W₃Ti₄MoSi₈ (space group Pm, monoclinic), +0.8% (010) biaxial strain by r2SCAN → longest W–X distance (X = first-shell neighbor) 2.646 angstrom, strain component in the direction normal to (010) -0.915 %